BaPdS2O6 (C2/c) by r²SCAN → static dielectric constant κ 7.4
K₂TiH₆ (P-62m, hexagonal), on the lattice of K2HfH6 by PBEsol → static dielectric constant κ 10.4
RbK₂TeH (P4/mmm, tetragonal) by r²SCAN → static dielectric constant κ 10.5
MgV₂S₆ (C2/m, monoclinic), -3% biaxial strain in the (001) plane by PBEsol (remark: doubtful) → static dielectric constant κ 18.2
NaLa₂TaO₆ (P2₁/c, monoclinic), +3% uniaxial strain along [100], other dimensions held by r²SCAN → static dielectric constant κ 32.3
KCu₃Se₂ (P-3m1, trigonal) by PBEsol → static dielectric constant κ 8.6
CsBr₃ (R-3m, rhombohedral) by PBEsol → static dielectric constant κ 8.7
CsLiSO₄ (F-43m, cubic) by r²SCAN → static dielectric constant κ 5.4